Computed values

monoclinic CaBi4O9 (space group P2/c, #13) / r2SCAN meta-GGA / elastic constant C44: 46.5 GPa / elastic constant C55: 49.8 GPa / elastic constant C66: 22.0 GPa / elastic constant C15: -6.9 GPa / elastic constant C25: 1.3 GPa / elastic constant C35: -7.2 GPa
tetragonal PrPdSb2 (space group P4/nmm, #129) / r2SCAN+rVV10 / ⟨q_Bader⟩(Pr): 1.54 e / ⟨q_Bader⟩(Pd): -0.60 e / ⟨q_Bader⟩(Sb): -0.47 e
tetragonal KCu4S3 (space group P4/mmm, #123) / r2SCAN meta-GGA / mean K Bader volume: 20.1 Å^3 / mean Cu Bader volume: 12.4 Å^3 / mean S Bader volume: 22.9 Å^3
tetragonal YPd4Cu3 (space group P4/mmm, #123) / r2SCAN meta-GGA / Re εr at 633 nm wavelength: 3.1 / imaginary dielectric function ε2(633 nm): 27
Ba2TiSi2O8 (space group P4bm) / r2SCAN meta-GGA / mean Ba Bader volume: 24.5 Å^3 / mean Ti Bader volume: 7.8 Å^3 / mean Si Bader volume: 2.8 Å^3 / mean O Bader volume: 16.0 Å^3
monoclinic Y2Hf2N3 (space group C2/m, #12) / r2SCAN meta-GGA / ħω_p: 2.65 eV / rms electron group velocity at EF: 3.70 ×10⁵ m/s / λ × ρ0: 27.9 ×10⁻¹⁶ Ω m² / minimum plasma frequency: 2.08 eV / plasma frequency along the direction where it is highest: 3.19 eV / ρ0λ along the best axis: 19.8 ×10⁻¹⁶ Ω m²
BaPd2Al3 (space group Cmcm) / r2SCAN meta-GGA (remark: metallic, and in good metals electrons carry most of the heat) / Pugh's ductility index (B/G): 2.04 / longitudinal sound velocity: 4.97 km/s / S-wave velocity VS: 2.71 km/s / Debye-averaged speed of sound: 3.02 km/s / TD: 330 K / minimum lattice contribution to the thermal conductivity: 0.78 W/(m K)
monoclinic AcPuN2I (space group P2_1/m, #11) / r2SCAN+rVV10 / magnetic moment per atom: 0.00 μ_B/atom